{"compound": "amorphous HfO2 with 6.7 OH per nm²", "system": "N atom (in C8H25HfN4; bonded to H, 2 C and Hf; donating an H bond to O) of reacted Hf(NMe2)4 (turned into C8H25HfN4 (with H from the slab, on Hf and O)), coverage 0.84 per nm²", "method": "HSE06 ΔSCF on r²SCAN+rVV10 geometries", "remark": "its lab check passed, but had no case like this; one small patch, and a learned potential made the glass; other products may be lower", "core-level N 1s binding energy (from the vacuum level of the adsorbate-free surface, calibrated to one measured line) [eV]": 404.52}
{"compound": "Si(100)-(2×1), with one H on each dimer atom", "system": "etch step (*Si)2(*SiH)CH + F2(g) → (*Si)2CHF + *SiHF (F2 breaking the C-Si dimer bond; C in place of the reacting Si atom), 1.18 nm² cell", "method": "r²SCAN+rVV10", "remark": "the product probably lies well above its usual form", "length of the new C-F bond in the product [Å]": 1.43, "length of the new Si-F bond in the product [Å]": 1.63}
{"compound": "InGaZnO₄ in a low-density amorphous state at 4.75 g/cm³", "system": "In atom (with a share of the trapped electrons; neighbours O at 2.28 and 2.30 Å; nearest metal Zn at 3.41 Å; 3.56 Å from the defect) at interstitial H (charge -1; as a hydroxyl; nearest metals Ga at 2.3 Å, In at 2.6 Å, Zn at 3.0 Å, Ga at 3.1 Å and In at 3.1 Å)", "method": "LAK ΔSCF on r²SCAN geometries", "remark": "not checked against measurements; a learned potential made the glass; metals trap two of the electrons, and in HSE06 such forms are almost never as stable as charge +1; without the cell's charged background, about 0.2 eV higher per unit of positive charge", "core-level In 3d binding-energy shift (relative to its element's mean in the defect-free film) [eV]": -0.14}
{"compound": "Mo(100) with one Mo atom 3.0 Å below the surface replaced by W", "method": "rev-vdW-DF2", "height of W above the clean surface's top atoms [Å]": -3.03, "displacement of W from the lattice site [Å]": 0.00, "distance from W to the nearest Mo [Å]": 2.72, "Bader charge of W [e]": -0.08, "largest displacement of a host atom [Å]": 0.01}